DFT results

ordered Si3.5Ge0.5C3 (space group R3m)
functional: GFN1-xTB (tight binding)
density of states within about 0.4 eV of the Fermi level: 0.228 states/eV per atom